First-principles data

derived from perturbation theory for the dielectric response (r²SCAN) predicts that Ag2CdSnSeS3 (Cm) has a largest principal refractive index of 2.76 and a ⟨Z*⟩(Sn) of 3.07 e.